At the DFT-PBE level, the (0001) surface of trigonal Te (9.9 Å thick layer) shows an average distance from each atom to its closest neighbor of 2.806 angstrom, a vertical distance between the film's topmost and bottommost nuclei of 7.143 angstrom and a shortest nearest-neighbor distance of 2.723 angstrom.

At the DFT-PBE level, the (0001) surface of hexagonal Mn3Ir (P6_3/mmc) (6.1 Å thick layer) (remark: doubtful) shows an average distance from each atom to its closest neighbor of 2.425 angstrom, a vertical distance between the film's topmost and bottommost nuclei of 3.966 angstrom and a shortest nearest-neighbor distance of 2.392 angstrom.

At the DFT-PBEsol level, the (11-20) surface of trigonal SrCd2Sb2 (P-3m1) (9.4 Å thick layer) shows an average distance from each atom to its closest neighbor of 2.924 angstrom, a vertical distance between the film's topmost and bottommost nuclei of 7.522 angstrom and a shortest nearest-neighbor distance of 2.816 angstrom.

At the DFT-PBEsol level, the (1 0 1) surface of tetragonal FeCu4Al5 (P4/mmm) (8.6 Å thick layer) (remark: doubtful) shows an average distance from each atom to its closest neighbor of 2.475 angstrom, a vertical distance between the film's topmost and bottommost nuclei of 7.757 angstrom and a shortest nearest-neighbor distance of 2.383 angstrom.

At the DFT-PBE level, the (10-10) surface of rhombohedral MgSiP2 (R-3m) (5.1 Å thick layer) shows an average distance from each atom to its closest neighbor of 2.400 angstrom, a vertical distance between the film's topmost and bottommost nuclei of 4.282 angstrom and a shortest nearest-neighbor distance of 2.306 angstrom.

According to DFT-r2SCAN, the (0 1 0) surface of orthorhombic HfVO4 (Cmmm) (13.2 Å thick layer) has an average distance from each atom to its closest neighbor of 1.921 angstrom, a vertical distance between the film's topmost and bottommost nuclei of 12.40 angstrom and a shortest nearest-neighbor distance of 1.821 angstrom.

According to DFT (LDA), the (010) surface of Bi3SbS2Te4 (Cm) (8.5 Å film) has an average distance from each atom to its closest neighbor of 2.707 angstrom, a vertical distance between the film's topmost and bottommost nuclei of 6.743 angstrom and a shortest nearest-neighbor distance of 2.462 angstrom.

According to DFT-r2SCAN, the (100) surface of Sr2MgWO6 (I4/m) (8.2 Å film) has an average distance from each atom to its closest neighbor of 1.987 angstrom, a vertical distance between the film's topmost and bottommost nuclei of 7.787 angstrom and a shortest nearest-neighbor distance of 1.806 angstrom.

At the DFT-PBEsol level, the (11-20) surface of WP (P-6m2) (6.4 Å film) shows an average distance from each atom to its closest neighbor of 2.407 angstrom, a vertical distance between the film's topmost and bottommost nuclei of 5.184 angstrom and a shortest nearest-neighbor distance of 2.365 angstrom.

At the PBE+D3(BJ) level, an atomically thin sheet of hexagonal PtO2 (P6_3mc) (number of layers: 5) shows an average distance from each atom to its closest neighbor of 2.045 angstrom, a thickness t measured between outermost atomic centres of 18.93 angstrom and an average interlayer spacing of 4.258 angstrom.

At the DFT-PBE level, the (1 1 0) surface of tetragonal SiO2 (I-4) (6.3 Å thick layer) shows an average distance from each atom to its closest neighbor of 1.589 angstrom, a vertical distance between the film's topmost and bottommost nuclei of 5.827 angstrom and a shortest nearest-neighbor distance of 1.527 angstrom.

At the DFT-PBE level, the (0 1 0) surface of orthorhombic Sn2Si3CGe4 (Imm2) (6.0 Å thick layer) shows an average distance from each atom to its closest neighbor of 2.372 angstrom, a vertical distance between the film's topmost and bottommost nuclei of 4.836 angstrom and a shortest nearest-neighbor distance of 1.962 angstrom.

At the r2SCAN+D3(BJ) level, an atomically thin sheet of monoclinic As2Se3 (number of layers: 3) shows an average distance from each atom to its closest neighbor of 2.402 angstrom, a thickness t measured between outermost atomic centres of 13.10 angstrom and an average interlayer spacing of 5.021 angstrom.

According to DFT-PBEsol, the (1 1 0) surface of tetragonal ScHfCu2 (P4/mmm) (9.0 Å thick layer) has an average distance from each atom to its closest neighbor of 2.624 angstrom, a vertical distance between the film's topmost and bottommost nuclei of 7.123 angstrom and a shortest nearest-neighbor distance of 2.602 angstrom.

At the DFT-PBE level, the (11-20) surface of MoP (P-6m2) (4.9 Å film) shows an average distance from each atom to its closest neighbor of 2.409 angstrom, a vertical distance between the film's topmost and bottommost nuclei of 3.724 angstrom and a shortest nearest-neighbor distance of 2.351 angstrom.

At the DFT-PBEsol level, the (1 1 0) surface of tetragonal Ti2AgCu (P4mm) (8.9 Å thick layer) shows an average distance from each atom to its closest neighbor of 2.594 angstrom, a vertical distance between the film's topmost and bottommost nuclei of 6.720 angstrom and a shortest nearest-neighbor distance of 2.482 angstrom.

At the DFT-r2SCAN level, the (1 0 0) surface of monoclinic Ti5VN6 (C2/m) (18.8 Å thick layer) shows an average distance from each atom to its closest neighbor of 2.061 angstrom, a vertical distance between the film's topmost and bottommost nuclei of 17.02 angstrom and a shortest nearest-neighbor distance of 1.960 angstrom.

At the DFT-r2SCAN level, the (11-20) surface of trigonal InAl2P3 (P3m1) (6.0 Å thick layer) shows an average distance from each atom to its closest neighbor of 2.364 angstrom, a vertical distance between the film's topmost and bottommost nuclei of 4.646 angstrom and a shortest nearest-neighbor distance of 2.308 angstrom.

At the DFT-PBEsol level, the (10-10) surface of trigonal CrFe2 (P-3m1) (10.3 Å thick layer) shows an average distance from each atom to its closest neighbor of 2.361 angstrom, a vertical distance between the film's topmost and bottommost nuclei of 8.964 angstrom and a shortest nearest-neighbor distance of 2.319 angstrom.

According to DFT-r2SCAN, the (11-20) surface of rhombohedral PbSnSe2 (R-3m) (17.3 Å thick layer) has an average distance from each atom to its closest neighbor of 2.815 angstrom, a vertical distance between the film's topmost and bottommost nuclei of 15.46 angstrom and a shortest nearest-neighbor distance of 2.761 angstrom.

According to DFT-PBE, the (100) surface of HfO2 (Pca21) (10.5 Å film) has an average distance from each atom to its closest neighbor of 2.018 angstrom, a vertical distance between the film's topmost and bottommost nuclei of 10.28 angstrom and a shortest nearest-neighbor distance of 1.973 angstrom.

At the DFT-PBEsol level, the (0 0 1) surface of orthorhombic FeCoP (Pnma) (9.7 Å thick layer) shows an average distance from each atom to its closest neighbor of 2.167 angstrom, a vertical distance between the film's topmost and bottommost nuclei of 8.208 angstrom and a shortest nearest-neighbor distance of 2.112 angstrom.

At the DFT-PBE level, the (0 0 1) surface of scheelite-type SrMoO4 (I4_1/a) (6.1 Å thick layer) shows an average distance from each atom to its closest neighbor of 1.904 angstrom, a vertical distance between the film's topmost and bottommost nuclei of 4.891 angstrom and a shortest nearest-neighbor distance of 1.760 angstrom.

According to DFT-PBEsol, the (0 1 0) surface of monoclinic Tl2BiSbSe4 (C2/m) (6.3 Å thick layer) has an average distance from each atom to its closest neighbor of 2.901 angstrom, a vertical distance between the film's topmost and bottommost nuclei of 4.272 angstrom and a shortest nearest-neighbor distance of 2.763 angstrom.

According to DFT-PBEsol, the (0 1 0) surface of orthorhombic SnHfS3 (Pnma) (7.4 Å thick layer) has an average distance from each atom to its closest neighbor of 2.421 angstrom, a vertical distance between the film's topmost and bottommost nuclei of 7.128 angstrom and a shortest nearest-neighbor distance of 2.362 angstrom.

At the DFT-r2SCAN level, the (1 1 0) surface of tetragonal Ru2PtNi2Al5 (P4/mmm) (4.3 Å thick layer) shows an average distance from each atom to its closest neighbor of 2.477 angstrom, a vertical distance between the film's topmost and bottommost nuclei of 2.312 angstrom and a shortest nearest-neighbor distance of 2.436 angstrom.

At the DFT-PBE level, the (001) surface of PdAu2 (I4/mmm) (17.8 Å film) shows an average distance from each atom to its closest neighbor of 2.838 angstrom, a vertical distance between the film's topmost and bottommost nuclei of 15.72 angstrom and a shortest nearest-neighbor distance of 2.832 angstrom.

At the DFT-PBEsol level, the (11-20) surface of rhombohedral ordered K0.5Na0.5I (R-3m) (4.7 Å thick layer) shows an average distance from each atom to its closest neighbor of 3.106 angstrom, a vertical distance between the film's topmost and bottommost nuclei of 2.534 angstrom and a shortest nearest-neighbor distance of 3.020 angstrom.

According to PBE+D3(BJ), an atomically thin sheet of monoclinic Bi2Sb2SeTe5 (C2/m) (number of layers: 2) has an average distance from each atom to its closest neighbor of 3.023 angstrom, a thickness t measured between outermost atomic centres of 17.57 angstrom and an average interlayer spacing of 10.05 angstrom.

At the DFT-PBE level, the (0 1 0) surface of orthorhombic MgSiN2 (Pna2_1) (13.0 Å thick layer) shows an average distance from each atom to its closest neighbor of 1.808 angstrom, a vertical distance between the film's topmost and bottommost nuclei of 11.75 angstrom and a shortest nearest-neighbor distance of 1.647 angstrom.

At the DFT-PBEsol level, the (11-20) surface of WC-type NbN (7.3 Å thick layer) shows an average distance from each atom to its closest neighbor of 2.130 angstrom, a vertical distance between the film's topmost and bottommost nuclei of 5.681 angstrom and a shortest nearest-neighbor distance of 2.042 angstrom.

According to DFT-PBEsol, the (1 0 0) surface of D022 NbPd3 (I4/mmm) (7.8 Å thick layer) has an average distance from each atom to its closest neighbor of 2.647 angstrom, a vertical distance between the film's topmost and bottommost nuclei of 5.837 angstrom and a shortest nearest-neighbor distance of 2.629 angstrom.